Relaxed structures from a DFT study of these cases:
- an O vacancy with added 2 H near the interface of orthorhombic Hf0.5Zr0.5O2(100) on amorphous Al2O3
- an O vacancy near the interface of orthorhombic Hf0.5Zr0.5O2(100) on amorphous Al2O3

They can include metastable forms and reference structures, such as a clean host or a free molecule. Learned potentials proposed many of the starting structures, and made any amorphous part.

A periodic cell (Al54H2Hf25O180Zr25), relaxed in r2SCAN:
286
Lattice="11.3069 0 0 0.0483 11.343 0 0 0 24.4208" pbc="T T T"
O 6.2 1.588 0.083
O 1.38 3.409 0.146
O 7.104 3.965 0.062
O 8.618 6.124 0.148
O 3.616 8.177 0.11
O 7.512 8.698 0.116
O 4.484 10.764 0.09
O 4.684 4.478 0.21
O 8.941 2.173 0.45
O 10.08 10.082 0.371
O 11.124 6.449 0.498
O 1.813 10.992 0.506
Zr 6.417 11.095 0.942
Zr 1.904 1.654 1.132
Zr 8.861 4.264 1.142
Zr 4.137 6.383 1.05
Zr 11.094 8.318 1.224
Hf 5.537 3.039 1.448
Hf 1.07 5.067 1.407
Hf 9.863 0.621 1.535
Hf 7.54 7.218 1.503
Hf 3.247 9.731 1.458
O 3.783 1.821 1.782
O 8.165 10.946 1.949
O 10.648 4.024 2.045
O 1.54 8.598 2.056
O 5.919 6.173 2.226
O 9.436 7.922 2.409
O 0.404 1.138 2.481
O 2.787 5.64 2.518
O 5.084 10.209 2.459
O 7.304 3.412 2.558
O 6.059 1.214 2.684
O 3.855 7.998 2.724
O 1.625 3.397 2.765
O 8.362 5.673 2.785
O 10.565 10.278 2.838
O 0.361 6.401 3.083
O 7.088 8.541 3.098
O 2.634 10.946 3.099
O 9.379 1.766 3.191
O 4.867 3.937 3.205
Zr 4.34 0.647 3.71
Zr 8.799 9.664 3.703
Zr 11.136 2.897 3.773
Zr 2.102 7.432 3.785
Zr 6.58 5.131 3.861
Hf 7.546 1.849 4.063
Hf 3.062 4.089 4.105
Hf 9.872 6.374 4.072
Hf 5.318 8.656 4.078
Hf 0.793 10.903 4.08
O 3.152 2.026 4.597
O 9.982 4.34 4.642
O 0.925 8.863 4.63
O 7.703 11.122 4.6
O 5.432 6.615 4.695
O 0.126 1.281 5.109
O 2.396 5.826 5.125
O 9.2 8.1 5.084
O 4.672 10.393 5.093
O 6.922 3.537 5.186
O 5.785 1.312 5.345
O 1.289 3.557 5.39
O 8.079 5.839 5.382
O 3.54 8.127 5.365
O 10.345 10.376 5.409
O 8.823 2.028 5.813
O 4.332 4.294 5.832
O 11.113 6.567 5.8
O 6.61 8.85 5.796
O 2.071 11.087 5.802
Zr 1.936 1.791 6.393
Zr 8.722 4.088 6.414
Zr 4.215 6.368 6.405
Zr 10.983 8.64 6.393
Zr 6.492 10.914 6.375
Hf 9.958 0.617 6.707
Hf 5.49 2.877 6.739
Hf 0.948 5.146 6.72
Hf 7.741 7.428 6.716
Hf 3.243 9.707 6.717
O 3.778 1.719 7.251
O 10.556 3.99 7.29
O 6.065 6.261 7.265
O 1.519 8.576 7.274
O 8.305 10.817 7.279
O 0.427 1.123 7.71
O 2.717 5.661 7.716
O 5.03 10.207 7.738
O 7.251 3.414 7.779
O 9.509 7.948 7.758
O 6.147 1.155 8.006
O 1.589 3.395 8.025
O 8.427 5.672 8.002
O 3.886 7.958 7.984
O 10.638 10.211 8.014
O 0.348 6.297 8.445
O 2.646 10.821 8.446
O 9.367 1.749 8.482
O 4.887 3.97 8.483
O 7.157 8.52 8.467
Zr 4.381 0.585 9.017
Zr 11.083 2.863 9.037
Zr 6.613 5.131 9.034
Zr 2.096 7.407 8.987
Zr 8.822 9.759 9.087
Hf 3.078 4.008 9.346
Hf 9.844 6.43 9.335
Hf 0.806 10.846 9.277
Hf 5.372 8.573 9.378
Hf 7.582 1.793 9.458
O 5.364 6.523 9.838
O 3.152 1.974 9.871
O 0.915 8.836 9.918
O 10.101 4.399 10.019
O 7.639 11.128 9.96
O 2.38 5.74 10.241
O 0.174 1.211 10.275
O 6.982 3.553 10.413
O 9.227 8.141 10.427
O 4.641 10.302 10.356
O 8.067 5.853 10.573
O 3.502 8.025 10.627
O 10.274 10.466 10.636
O 5.671 1.341 10.679
O 1.29 3.489 10.676
O 11.08 6.674 11.139
O 6.641 8.819 11.1
O 2.077 10.963 11.145
O 8.914 2.033 11.17
O 4.304 4.245 11.195
Zr 1.842 1.601 11.502
Zr 4.099 6.266 11.622
Zr 8.678 4.146 11.691
Hf 0.796 5.138 11.74
Zr 11.025 8.788 11.65
Zr 6.303 10.795 11.833
Hf 3.365 9.597 11.937
Hf 7.834 7.391 11.965
Hf 5.398 2.75 12.126
Hf 9.967 0.598 12.231
O 5.927 6.626 12.4
O 3.411 2.037 12.678
O 10.589 4.162 12.685
O 2.322 5.824 12.786
O 1.461 8.466 12.822
O 8.453 10.707 12.807
O 0.392 1.657 12.959
O 7.121 3.441 12.98
O 9.615 8.091 13.137
O 11.175 10.366 13.087
O 6.007 1.077 13.228
O 8.401 5.707 13.152
O 3.876 7.716 13.37
O 7.279 8.242 13.826
H 5.739 10.196 13.813
O 9.419 2.03 13.904
O 2.977 10.368 13.866
Al 10.978 2.994 14.001
Al 5.607 7.58 13.967
Al 2.13 7.137 14.054
Al 8.606 9.472 14.111
Al 1.262 9.849 14.137
Al 2.976 2.812 14.183
O 4.444 3.74 14.221
O 1.439 3.636 14.346
Al 7.86 2.683 14.368
O 0.321 6.376 14.541
Al 6.381 0.206 14.747
Al 10.138 7.303 14.723
Al 7.69 5.667 14.764
O 5.931 6.013 14.878
Al 4.216 9.95 15.077
Al 4.459 5.111 15.262
O 1.702 8.42 15.299
O 7.778 10.482 15.345
O 2.86 1.571 15.443
O 2.797 5.85 15.393
O 10.028 8.994 15.401
O 7.029 1.675 15.484
O 8.014 4.08 15.464
Al 0.941 4.97 15.488
O 5.19 8.477 15.509
H 3.762 1.165 15.559
O 10.722 3.943 15.632
O 0.778 10.912 15.576
O 8.879 6.577 15.756
O 4.99 0.04 15.874
Al 11.002 9.92 16.546
Al 1.82 0.578 16.551
O 3.141 10.096 16.578
Al 9.306 3.984 16.69
O 4.428 4.829 17.009
Al 6.096 8.123 17.025
Al 2.234 8.65 16.967
Al 8.22 10.278 17.016
Al 7.339 1.921 17.17
O 9.094 2.294 17.26
O 1.203 5.218 17.276
O 7.833 8.606 17.379
O 9.844 10.888 17.441
Al 2.948 5.69 17.507
O 6.612 6.444 17.457
O 0.584 1.314 17.649
Al 4.406 11.016 17.588
Al 8.537 6.872 17.701
O 7.308 0.258 17.811
O 3.136 7.415 17.785
O 0.723 9.173 17.794
O 2.914 0.731 17.941
O 6.461 3.174 17.868
Al 5.957 4.812 17.92
O 5.305 9.414 17.92
O 8.933 5.072 18.022
Al 10.207 1.206 18.116
O 10.333 7.139 18.261
Al 0.23 5.859 18.621
O 5.095 0.244 19.103
Al 1.684 1.125 19.189
O 3.131 5.38 19.331
Al 0.045 8.347 19.3
Al 6.945 0.09 19.533
O 1.231 7.021 19.484
Al 5.015 9.245 19.637
O 10.227 2.082 19.702
O 1.677 2.877 19.718
O 5.889 4.922 19.682
O 7.981 6.822 19.724
O 10.845 4.735 19.779
Al 3.073 7.264 19.792
O 3.23 9.232 19.843
O 5 7.498 19.874
Al 9.035 5.14 19.969
O 0.553 11.206 19.951
O 8.766 0.149 20.101
O 9.834 8.911 20.129
Al 3.066 3.899 20.249
O 4.458 2.843 20.34
O 8.148 3.683 20.318
Al 6.307 6.46 20.339
O 6.819 1.632 20.382
Al 0.076 3.195 20.394
O 6.461 9.976 20.373
Al 4.456 1.093 20.492
Al 6.299 3.371 20.504
O 2.764 0.581 20.554
Al 8.624 1.956 20.622
Al 10.274 10.599 20.664
Al 2.061 10.265 20.756
O 0.826 8.962 20.964
Al 8.91 7.708 21.145
O 9.315 6 21.569
O 3.038 7.186 21.801
O 2.516 4.303 21.933
O 5.017 0.285 21.986
O 0.219 2.751 22.099
O 6.41 6.25 22.076
O 7.75 8.702 22.059
Al 6.34 10.287 22.122
O 6.256 3.508 22.301
O 8.765 2.06 22.386
O 0.468 6.363 22.422
Al 0.28 8.125 22.406
O 2.786 10.102 22.421
O 10.334 10.575 22.411
Al 2.125 5.91 22.64
O 5.3 8.89 22.558
Al 3.596 8.561 22.811
Al 1.794 2.982 22.906
O 9.877 7.997 22.897
Al 3.643 0.143 23.117
Al 6.591 7.772 23.117
Al 10.061 6.006 23.291
O 2.739 1.61 23.383
Al 7.337 2.478 23.424
Al 10.193 2.472 23.409
Al 6.05 4.971 23.407
Al 8.853 9.586 23.415
O 7.455 10.881 23.383
O 10.034 4.226 23.762
O 0.827 8.936 23.833
Al 0.261 10.683 23.824
O 11.143 1.109 24.234
O 5.919 6.678 24.334
O 2.41 5.839 24.367

A periodic cell (Al54H2Hf25O180Zr25, charge +1, net moment 1 μB), relaxed in r2SCAN:
286
Lattice="11.3069 0 0 0.0483 11.343 0 0 0 24.4208" pbc="T T T"
O 6.203 1.583 0.09
O 7.103 3.962 0.068
O 8.615 6.129 0.149
O 3.617 8.178 0.11
O 7.499 8.709 0.123
O 4.484 10.763 0.094
O 1.38 3.41 0.152
O 4.684 4.476 0.215
O 8.94 2.173 0.449
O 10.076 10.088 0.369
O 11.122 6.451 0.504
O 1.811 10.991 0.513
Zr 6.42 11.085 0.938
Zr 4.136 6.382 1.048
Zr 1.903 1.654 1.133
Zr 8.861 4.266 1.138
Zr 11.091 8.324 1.218
Hf 5.537 3.034 1.449
Hf 1.068 5.068 1.406
Hf 9.862 0.623 1.533
Hf 7.537 7.22 1.5
Hf 3.244 9.729 1.458
O 3.782 1.816 1.794
O 8.167 10.946 1.958
O 10.645 4.022 2.051
O 1.538 8.593 2.057
O 5.917 6.176 2.23
O 9.435 7.922 2.41
O 0.402 1.137 2.486
O 2.787 5.637 2.52
O 5.082 10.206 2.466
O 7.303 3.41 2.564
O 6.06 1.21 2.69
O 3.854 7.995 2.727
O 1.624 3.394 2.769
O 8.361 5.673 2.785
O 10.57 10.273 2.836
O 0.362 6.393 3.093
O 7.088 8.539 3.107
O 2.633 10.938 3.109
O 9.379 1.762 3.198
O 4.868 3.934 3.211
Zr 4.34 0.644 3.707
Zr 8.8 9.664 3.696
Zr 11.134 2.895 3.769
Zr 2.101 7.426 3.779
Zr 6.58 5.129 3.856
Hf 7.544 1.847 4.061
Hf 3.061 4.085 4.101
Hf 9.869 6.374 4.066
Hf 5.316 8.654 4.077
Hf 0.793 10.901 4.077
O 3.151 2.021 4.606
O 9.98 4.339 4.649
O 0.924 8.86 4.633
O 7.701 11.117 4.611
O 5.431 6.613 4.701
O 0.128 1.279 5.118
O 2.397 5.822 5.128
O 9.199 8.098 5.088
O 4.672 10.391 5.106
O 6.923 3.536 5.193
O 5.783 1.311 5.35
O 1.287 3.555 5.393
O 8.076 5.84 5.383
O 3.537 8.125 5.369
O 10.34 10.375 5.406
O 8.824 2.026 5.82
O 4.329 4.288 5.84
O 11.109 6.565 5.806
O 6.604 8.847 5.81
O 2.067 11.082 5.818
Zr 1.936 1.789 6.387
Zr 8.728 4.088 6.405
Zr 4.214 6.363 6.399
Zr 10.986 8.635 6.379
Zr 6.492 10.911 6.369
Hf 9.965 0.618 6.7
Hf 5.492 2.877 6.734
Hf 0.947 5.143 6.713
Hf 7.74 7.424 6.711
Hf 3.243 9.7 6.714
O 3.779 1.714 7.264
O 10.559 3.983 7.297
O 6.066 6.259 7.27
O 1.52 8.571 7.277
O 8.306 10.817 7.291
O 0.433 1.117 7.725
O 2.715 5.655 7.719
O 7.257 3.406 7.789
O 9.505 7.954 7.765
O 5.03 10.2 7.762
O 6.148 1.149 8.009
O 1.594 3.388 8.032
O 8.431 5.67 8.001
O 3.886 7.951 7.987
O 10.647 10.203 8.004
O 0.346 6.29 8.449
O 9.378 1.745 8.487
O 4.892 3.971 8.49
O 7.156 8.515 8.489
O 2.656 10.809 8.471
Zr 4.376 0.588 9.006
Zr 11.087 2.864 9.035
Zr 6.614 5.14 9.028
Zr 2.088 7.4 8.979
Zr 8.843 9.74 9.057
Hf 3.078 4.013 9.339
Hf 9.843 6.423 9.337
Hf 0.801 10.845 9.272
Hf 7.585 1.83 9.427
Hf 5.36 8.582 9.369
O 5.367 6.535 9.844
O 3.165 1.971 9.888
O 0.911 8.833 9.916
O 10.094 4.391 10.021
O 7.651 11.132 9.967
O 2.391 5.737 10.244
O 0.169 1.206 10.302
O 6.988 3.563 10.411
O 9.22 8.139 10.431
O 4.671 10.324 10.415
O 8.066 5.856 10.572
O 3.495 8.039 10.622
O 10.273 10.46 10.619
O 5.706 1.346 10.673
O 1.298 3.489 10.689
O 11.086 6.67 11.145
O 6.606 8.836 11.137
O 8.9 2.021 11.17
O 4.319 4.239 11.207
O 2.061 10.943 11.166
Zr 1.857 1.604 11.5
Zr 4.115 6.269 11.613
Zr 11.015 8.788 11.64
Zr 8.677 4.146 11.688
Zr 6.444 10.848 11.726
Hf 0.806 5.14 11.76
Hf 3.324 9.579 11.945
Hf 7.831 7.385 11.97
Hf 5.396 2.753 12.137
Hf 10.004 0.617 12.205
O 5.931 6.617 12.409
O 3.431 2.007 12.69
O 10.586 4.154 12.682
O 2.345 5.86 12.773
O 1.5 8.505 12.785
O 8.442 10.692 12.753
O 0.414 1.657 12.961
O 7.124 3.407 12.984
O 8.391 5.7 13.147
O 9.614 8.085 13.129
O 11.165 10.362 13.085
O 6.042 0.992 13.187
O 3.908 7.771 13.345
O 7.281 8.249 13.823
H 5.584 10.151 13.813
O 9.44 2.005 13.897
O 3 10.376 13.859
Al 10.988 2.994 14.001
Al 5.622 7.569 13.99
Al 2.149 7.15 14.05
Al 8.612 9.472 14.095
Al 1.268 9.872 14.137
Al 2.977 2.807 14.182
O 4.453 3.724 14.218
O 1.451 3.66 14.305
Al 7.889 2.669 14.371
O 0.329 6.384 14.516
Al 10.141 7.307 14.721
Al 6.344 0.209 14.765
Al 7.702 5.652 14.772
O 5.941 5.992 14.877
Al 4.217 9.933 15.106
Al 4.463 5.1 15.263
O 1.706 8.432 15.277
O 7.75 10.482 15.308
O 2.81 5.862 15.363
O 10.022 9.004 15.384
O 2.836 1.582 15.453
O 7.011 1.681 15.467
O 8.05 4.066 15.456
Al 0.954 4.981 15.475
O 5.182 8.447 15.531
H 3.735 1.172 15.582
O 10.746 3.931 15.63
O 0.776 10.92 15.571
O 8.886 6.576 15.748
O 4.969 0.05 15.891
Al 10.991 9.928 16.538
Al 1.789 0.599 16.564
O 3.139 10.084 16.585
Al 9.328 3.965 16.7
O 4.417 4.826 17.009
Al 6.085 8.112 17.05
Al 2.224 8.645 16.964
Al 8.199 10.274 16.992
Al 7.331 1.921 17.159
O 9.087 2.28 17.266
O 1.208 5.234 17.262
O 7.824 8.601 17.363
O 9.821 10.883 17.418
Al 2.95 5.692 17.527
O 6.614 6.432 17.458
Al 4.386 11.015 17.605
O 0.554 1.309 17.663
Al 8.539 6.869 17.7
O 7.284 0.253 17.785
O 6.454 3.176 17.847
O 3.139 7.418 17.779
O 0.714 9.175 17.78
O 2.893 0.727 17.944
Al 5.948 4.809 17.925
O 5.304 9.421 17.928
O 8.952 5.069 18.016
Al 10.177 1.182 18.156
O 10.331 7.149 18.252
Al 0.227 5.869 18.613
O 5.086 0.252 19.108
Al 1.667 1.131 19.197
O 3.13 5.386 19.34
Al 0.039 8.354 19.296
Al 6.94 0.101 19.516
O 1.231 7.033 19.472
Al 5.02 9.249 19.648
O 10.233 2.111 19.713
O 1.68 2.886 19.717
O 5.881 4.917 19.684
O 7.982 6.819 19.72
O 10.852 4.754 19.783
Al 3.072 7.274 19.799
O 3.234 9.237 19.849
O 5.005 7.5 19.87
O 0.543 11.206 19.948
O 8.791 0.172 20.039
Al 9.039 5.146 19.971
O 9.828 8.914 20.129
O 4.459 2.843 20.347
O 8.143 3.695 20.318
Al 3.069 3.903 20.256
Al 6.306 6.456 20.34
O 6.83 1.635 20.376
Al 0.085 3.216 20.402
O 6.472 9.989 20.371
Al 4.444 1.095 20.498
Al 6.298 3.371 20.515
O 2.751 0.587 20.56
Al 8.63 1.973 20.618
Al 10.27 10.601 20.661
Al 2.058 10.267 20.759
O 0.822 8.966 20.962
Al 8.907 7.71 21.146
O 9.312 6.004 21.572
O 3.034 7.191 21.8
O 2.519 4.307 21.938
O 5.013 0.288 21.987
O 0.225 2.76 22.104
O 6.405 6.248 22.078
O 7.746 8.701 22.061
Al 6.337 10.294 22.12
O 6.259 3.503 22.309
O 8.768 2.059 22.383
O 0.466 6.366 22.425
Al 0.278 8.127 22.405
O 2.781 10.107 22.425
O 10.322 10.581 22.408
Al 2.124 5.913 22.641
O 5.296 8.894 22.55
Al 3.592 8.566 22.811
Al 1.799 2.987 22.912
O 9.876 8.002 22.902
Al 3.642 0.144 23.122
Al 6.584 7.774 23.115
Al 10.06 6.01 23.291
O 2.741 1.612 23.393
Al 7.343 2.472 23.429
Al 10.197 2.474 23.406
Al 6.051 4.969 23.409
Al 8.85 9.589 23.412
O 7.455 10.886 23.38
O 10.033 4.229 23.765
O 0.824 8.942 23.83
Al 0.257 10.688 23.82
O 11.145 1.111 24.235
O 5.92 6.679 24.337
O 2.409 5.841 24.369

A periodic cell (Al54H2Hf25O180Zr25, charge +2), relaxed in r2SCAN:
286
Lattice="11.3069 0 0 0.0483 11.343 0 0 0 24.4208" pbc="T T T"
O 6.212 1.582 0.095
O 7.109 3.963 0.068
O 8.617 6.138 0.146
O 3.62 8.182 0.107
O 7.486 8.731 0.132
O 4.495 10.76 0.096
O 1.393 3.416 0.165
O 4.69 4.478 0.219
O 10.079 10.098 0.367
O 8.953 2.175 0.451
O 11.126 6.46 0.506
O 1.823 10.994 0.514
Zr 6.432 11.078 0.936
Zr 4.141 6.382 1.048
Zr 1.914 1.655 1.138
Zr 8.868 4.269 1.136
Zr 11.097 8.336 1.218
Hf 5.546 3.031 1.45
Hf 1.071 5.073 1.409
Hf 9.871 0.627 1.534
Hf 7.539 7.222 1.499
Hf 3.252 9.728 1.459
O 3.792 1.811 1.803
O 8.178 10.949 1.964
O 10.651 4.024 2.058
O 1.547 8.589 2.057
O 5.925 6.172 2.233
O 9.444 7.922 2.407
O 0.412 1.133 2.49
O 2.795 5.632 2.521
O 5.09 10.203 2.47
O 7.314 3.405 2.564
O 6.071 1.205 2.695
O 3.864 7.99 2.725
O 1.633 3.388 2.774
O 8.371 5.672 2.783
O 10.586 10.264 2.832
O 0.374 6.389 3.097
O 7.099 8.538 3.109
O 2.644 10.932 3.117
O 9.391 1.758 3.204
O 4.879 3.928 3.216
Zr 4.354 0.635 3.707
Zr 8.812 9.659 3.691
Zr 11.147 2.888 3.769
Zr 2.114 7.418 3.775
Zr 6.592 5.12 3.852
Hf 7.555 1.839 4.06
Hf 3.072 4.076 4.099
Hf 9.879 6.367 4.06
Hf 5.326 8.648 4.074
Hf 0.804 10.893 4.076
O 3.167 2.012 4.619
O 0.939 8.853 4.636
O 7.714 11.11 4.618
O 9.999 4.333 4.659
O 5.445 6.606 4.703
O 0.146 1.27 5.126
O 2.412 5.813 5.127
O 9.214 8.089 5.084
O 4.685 10.382 5.117
O 6.937 3.525 5.195
O 5.797 1.298 5.36
O 1.3 3.544 5.397
O 8.091 5.826 5.378
O 3.548 8.117 5.371
O 10.353 10.367 5.405
O 8.843 2.017 5.825
O 4.34 4.275 5.847
O 11.125 6.557 5.808
O 6.619 8.84 5.805
O 2.079 11.068 5.832
Zr 1.953 1.777 6.384
Zr 8.748 4.077 6.399
Zr 4.227 6.351 6.393
Zr 11.006 8.624 6.368
Zr 6.511 10.895 6.367
Hf 9.986 0.608 6.697
Hf 5.504 2.865 6.731
Hf 0.963 5.135 6.706
Hf 7.755 7.412 6.694
Hf 3.261 9.687 6.716
O 3.793 1.698 7.288
O 10.58 3.977 7.315
O 6.08 6.245 7.266
O 1.536 8.563 7.286
O 8.326 10.809 7.295
O 0.454 1.099 7.74
O 2.729 5.639 7.716
O 7.272 3.393 7.784
O 9.521 7.94 7.757
O 5.05 10.182 7.785
O 6.162 1.136 8.025
O 1.621 3.364 8.031
O 8.45 5.654 7.997
O 3.899 7.936 7.99
O 10.667 10.184 8.003
O 9.407 1.752 8.486
O 4.912 3.956 8.5
O 0.37 6.276 8.454
O 7.168 8.5 8.458
O 2.686 10.79 8.496
Zr 4.393 0.566 9.011
Zr 11.114 2.848 9.033
Zr 6.626 5.142 9.019
Zr 2.105 7.383 8.976
Zr 8.868 9.704 9.035
Hf 3.096 3.989 9.326
Hf 9.863 6.404 9.327
Hf 0.82 10.816 9.273
Hf 7.609 1.856 9.397
Hf 5.379 8.56 9.364
O 5.366 6.52 9.842
O 3.219 1.956 9.928
O 0.931 8.816 9.923
O 7.723 11.159 9.951
O 10.139 4.386 10.056
O 2.428 5.708 10.24
O 0.188 1.172 10.323
O 7.026 3.569 10.394
O 9.259 8.116 10.415
O 4.732 10.316 10.484
O 8.085 5.85 10.567
O 3.503 8.032 10.643
O 10.291 10.439 10.611
O 5.771 1.327 10.703
O 1.323 3.451 10.677
O 6.731 8.849 11.028
O 11.106 6.665 11.142
O 8.926 2.025 11.17
O 4.363 4.206 11.24
O 2.107 10.907 11.2
Zr 1.885 1.566 11.505
Zr 4.092 6.238 11.622
Zr 11.025 8.768 11.631
Zr 6.564 10.834 11.634
Zr 8.67 4.131 11.682
Hf 0.779 5.097 11.727
Hf 7.847 7.38 11.954
Hf 3.358 9.524 12.013
Hf 10.051 0.625 12.17
Hf 5.362 2.707 12.164
O 5.914 6.694 12.369
O 3.439 1.981 12.732
O 10.575 4.158 12.711
O 8.462 10.696 12.71
O 2.294 5.824 12.766
O 1.501 8.503 12.798
H 5.139 9.77 12.863
O 0.43 1.667 12.955
O 7.112 3.294 12.986
O 8.321 5.673 13.147
O 9.603 8.069 13.127
O 11.157 10.356 13.082
O 5.985 0.741 13.22
O 3.851 7.688 13.369
O 7.247 8.331 13.767
O 9.459 1.988 13.927
Al 5.601 7.61 13.941
O 2.978 10.372 13.893
Al 10.993 2.991 14.021
Al 2.124 7.118 14.06
Al 8.615 9.493 14.065
Al 1.239 9.872 14.143
Al 2.961 2.816 14.203
O 4.449 3.721 14.237
O 1.437 3.657 14.336
Al 7.932 2.69 14.401
O 0.32 6.415 14.57
Al 10.124 7.324 14.735
Al 7.678 5.665 14.792
Al 6.349 0.29 14.868
O 5.917 6.036 14.857
Al 4.022 9.867 15.227
Al 4.451 5.117 15.263
O 1.768 8.448 15.289
O 7.704 10.5 15.274
O 2.788 1.565 15.44
O 2.787 5.846 15.366
O 10.005 9.034 15.362
H 3.67 1.123 15.536
O 6.971 1.762 15.496
O 8.054 4.087 15.479
Al 0.94 4.985 15.498
O 5.18 8.528 15.472
O 0.761 10.928 15.575
O 10.735 3.933 15.654
O 8.853 6.613 15.743
O 4.958 11.311 15.828
Al 10.953 9.962 16.536
Al 1.73 0.639 16.592
Al 9.331 3.964 16.737
O 3.059 10.095 16.703
O 4.409 4.843 17.009
Al 6.061 8.136 17.027
Al 2.158 8.629 17.02
Al 8.162 10.29 16.972
Al 7.319 1.966 17.2
O 9.066 2.287 17.324
O 1.198 5.245 17.28
O 7.796 8.621 17.34
O 6.587 6.456 17.446
O 9.77 10.899 17.39
Al 2.94 5.695 17.541
Al 4.346 11.042 17.633
O 7.222 0.269 17.746
O 0.495 1.294 17.704
Al 8.513 6.888 17.712
O 3.141 7.423 17.773
O 0.647 9.185 17.78
O 2.882 0.81 17.935
O 6.422 3.2 17.889
Al 5.926 4.838 17.943
O 5.282 9.441 17.914
O 8.931 5.089 18.023
Al 10.114 1.147 18.262
O 10.306 7.16 18.263
Al 0.218 5.893 18.621
O 5.068 0.263 19.12
Al 1.646 1.167 19.209
Al 11.312 8.369 19.305
O 3.124 5.407 19.35
Al 6.933 0.125 19.494
O 1.227 7.07 19.455
Al 5.021 9.272 19.645
O 1.681 2.92 19.723
O 5.86 4.943 19.699
O 7.966 6.841 19.72
O 10.248 2.175 19.756
O 10.847 4.794 19.8
Al 3.07 7.292 19.809
O 3.226 9.26 19.84
O 8.853 0.232 19.906
O 5 7.525 19.873
Al 9.032 5.174 19.978
O 0.531 11.225 19.951
O 9.798 8.941 20.131
O 4.461 2.852 20.349
O 8.128 3.729 20.32
Al 3.078 3.922 20.265
O 6.855 1.644 20.369
Al 0.101 3.269 20.431
Al 6.295 6.477 20.354
O 6.493 10.01 20.356
Al 4.422 1.107 20.511
Al 6.293 3.385 20.511
O 2.734 0.604 20.558
Al 8.642 2.025 20.618
Al 10.271 10.616 20.662
Al 2.048 10.282 20.76
O 0.798 8.987 20.961
Al 8.894 7.73 21.157
O 9.299 6.025 21.578
O 3.02 7.211 21.796
O 2.531 4.323 21.947
O 5.01 0.293 21.983
O 0.244 2.786 22.123
O 6.398 6.261 22.087
O 7.733 8.717 22.069
Al 6.34 10.301 22.113
O 6.261 3.506 22.308
O 8.776 2.069 22.382
O 0.462 6.375 22.422
Al 0.274 8.134 22.405
O 2.776 10.121 22.422
O 10.298 10.608 22.405
O 5.289 8.905 22.537
Al 2.122 5.928 22.645
Al 3.586 8.579 22.812
Al 1.818 3.002 22.926
O 9.87 8.021 22.899
Al 3.646 0.148 23.133
Al 6.573 7.788 23.124
Al 10.056 6.02 23.295
O 2.758 1.623 23.4
Al 7.345 2.473 23.428
Al 10.208 2.483 23.409
Al 6.055 4.971 23.412
Al 8.847 9.606 23.415
O 7.456 10.901 23.371
O 10.037 4.238 23.767
O 0.823 8.955 23.824
Al 0.259 10.699 23.817
O 11.158 1.118 24.236
O 5.924 6.687 24.345
O 2.41 5.85 24.371
